Task: estimate the RPBE + transition-state theory with r2SCAN vibrations result for Al₃Zr₄ (P6/mmm) (0.2 at.% Al-rich) (remark: the same calculation in r2SCAN missed its lab check on diffusion in compounds; leaves out a mechanism that could be faster; a lower path may exist).
Answer: Arrhenius activation energy at 300 °C of the net-transport (not tracer) diffusivity of Zr (in the basal plane) 4.16 eV, log10 of the net-transport (not tracer) diffusivity of Zr in cm²/s at 100 °C (in the basal plane) -58.2, log10 of the net-transport (not tracer) diffusivity of Zr in cm²/s at 300 °C (in the basal plane) -38.6 and log10 of the net-transport (not tracer) diffusivity of Zr in cm²/s at 400 °C (in the basal plane) -33.1

Q: What does ωB97M-V//r2SCAN+rVV10 with a CCSD(T) cluster correction give for the reaction SiHSiH3(g) + H* → SiH2(SiH3)* (insertion in a surface bond) at a surface Ge atom on hydrogen-covered germanium (110) surface (1.36 nm² surface cell) (remark: not checked against measurements; a structure isn't fully relaxed)?
A: The reaction energy (from the separated reactants to the product) is -2.97 eV.

Task: estimate the r2SCAN+rVV10 result for Pca2₁ HfO₂ with 6.25% Ce on the cation sites ((001)-oriented film, ε = 0% (biaxial), one Hf₃₀Ce₂O₆₄ special quasirandom structure, monodomain, x1 along the long cell axis, x3 along P referenced to fluorite) (remark: not checked against measurements).
Answer: piezoelectric constant e33 -1.48 C/m², piezoelectric constant e31 -1.55 C/m², piezoelectric constant e32 -1.46 C/m², piezoelectric constant e15 -0.20 C/m² and piezoelectric constant e24 0.64 C/m²

Task: estimate the RPBE//rev-vdW-DF2 result for the reaction AlH2(N(CH3)3)* → AlH2* + N(CH3)3* on Al-terminated γ-TiAl(110).
Answer: activation barrier from the adsorbed reactant 0.47 eV

Q: What does DFT-r2SCAN give for an O atom (neighbours Ga at 1.87 Å (which has 4 O), In at 2.07 Å (5 O), In at 2.14 Å (5 O); 2.31 Å from the defect) at an O vacancy holding one H (charge +1; as H on metal; the missing O was bonded to 2 In and 1 Ga; nearest metals Ga at 1.9 Å, In at 2.1 Å, In at 2.5 Å, Ga at 3.5 Å and In at 3.5 Å) in InGaZnO₄ quenched into the amorphous state at 270 K ps⁻¹ (remark: such values missed their lab check; a learned potential made the glass)?
A: The quadrupole coupling C_Q of ¹⁷O is 5.17 MHz and the field-gradient asymmetry η is 0.22.

Q: What does PBE0-D3(BJ)//ωB97X-D3(BJ) give for the gas-phase dissociative ionization e⁻ + NMe2 → NMe + CH3⁺ + 2 e⁻ (parent molecule: dimethylaminyl radical) (remark: not checked against measurements)?
A: The thermochemical threshold energy at 0 K is 13.04 eV.

Task: estimate the transition-state theory on optB88-vdW//r2SCAN+rVV10 result for the reaction [C5H4N]* + Ru(EtCp)2 → EtCp* + [C5H4N]Ru(EtCp)* (Ru(EtCp)2 = bis(ethylcyclopentadienyl)ruthenium) at a full inhibitor layer of pyridine (bound by pyridine → C5H4N* + ½ H2; 4.7 per nm²) on clean W(110) surface (1.48 nm² periodic slab, gas held at 10 Pa) (remark: not checked against measurements; from a constrained structure, not a true saddle; with estimated vibrations).
Answer: log10 of the rate constant of the reaction from the adsorbed state in s⁻¹ (250 °C) -45.2

Q: What does RPBE//rev-vdW-DF2 give for *SiH₃CH₃ → *CH₃ + *SiH₃ on the Si-terminated (111) facet of C54-TiSi₂ (remark: the reactant is unbound in this method, so this means little)?
A: The activation barrier from the adsorbed reactant is 0.86 eV.

Q: What does DFT-HSE06 give for Ti on Y's site in cubic Y2O3 (Ia-3) (on the 8a site with 6 O neighbours at a mean 2.28 Å) (remark: this method missed its lab check on levels)?
A: The emission width at 300 K (hole capture at charge 0) is 0.72 eV.

Task: estimate the optB88-vdW//r2SCAN+rVV10 result for the reaction HfCpCl3 → Hf(C5H5)Cl2* + Cl* (HfCpCl3 = trichloro(cyclopentadienyl)hafnium) on amorphous Ta₂O₅ film surface with an areal OH density of 4.7/nm² (1.27 nm² supercell) (remark: r2SCAN+rVV10 missed its lab check on barriers; includes a surface proton's move; one patch of a glass that a learned potential made; the saddle may be that of another motion; the slab has a lower form).
Answer: activation barrier (from the adsorbed state) 0.94 eV

Q: What does transition-state theory on r2SCAN+rVV10 give for the reaction Ti-O + H2O → Ti-OH + H-O of one molecule with one Ti-O bond in SrTiO₃ glass (at one 1.96 Å bond selected for low product energy, attacked Ti coordinated by 5 O, leaving O by 2 Ti and 1 Sr, its other bonds at 103° and 121° to the breaking bond) (remark: not checked against measurements; a learned potential made the glass; other bonds change too; may be several orders of magnitude too high; the search is unsure in glasses with a metal; the attacked bond doesn't fully break; no tunnelling or back reaction)?
A: The log10 of the rate constant in s⁻¹ (once the molecule is beside the bond, 25 °C) is 7.1 and the log10 of the rate per bond in s⁻¹ (in equilibrium with the gas at 1 bar, 25 °C) is -2.0.

Q: What does PBE0-D3(BJ) give for the gas-phase reaction AuMe(CO) → AuMe + CO?
A: The Au-C distance to the leaving ligand in the reactant is 1.930 Å, the total Wiberg-Mayer bond order to the leaving ligand is 0.70, the relaxed force constant of the bond that breaks is 251 N/m, the Bader charge on the leaving ligand in the reactant is 0.02 e and the electronic dissociation energy to unrelaxed fragments is 155 kJ/mol.

Q: What does r2SCAN-D4//ωB97X-D3(BJ) give for the gas-phase dissociation GaH2Cl → GaHCl + H (remark: not checked against measurements)?
A: The bond dissociation energy at 0 K is 3.20 eV.

Task: estimate the RPBE//rev-vdW-DF2 result for CH₃N(C)CH₂* → CH₃NC* + CH₂* on Cu(111) (remark: not checked against measurements).
Answer: reaction energy (each species adsorbed separately) 0.05 eV

Task: estimate the RPBE ΔSCF on r2SCAN+rVV10 geometries result for a surface Ru atom (bonded to 9 Ru, and to C and Ru of the adsorbate; 0.1 Å below the adsorbate-free surface's top heavy atom) beside reacted tricarbonyl(2,3-dimethylbutadiene)ruthenium (split into C8H10O2Ru (on Ru) and CO (on Ru)) on clean Ru(0001) surface (at a coverage of 0.99/nm²) (remark: its lab check passed, but had no case like this; other products may be lower).
Answer: core-level Ru 3d5/2 binding energy (from the Fermi level, calibrated to one measured line) 279.72 eV and core-level Ru 3d5/2 binding-energy shift (relative to the substrate's own line) -0.28 eV

Task: estimate the rev-vdW-DF2 result for CH₃C(CH₃)NCHCH on Si-terminated NiSi₂(111).
Answer: shortest bond from adsorbate C to surface Si 1.87 Å, shortest bond from adsorbate N to surface Si 1.88 Å, shortest bond from adsorbate N to surface Ni 2.08 Å, longest C-C bond length within the adsorbate 1.53 Å and longest C-N bond length within the adsorbate 1.55 Å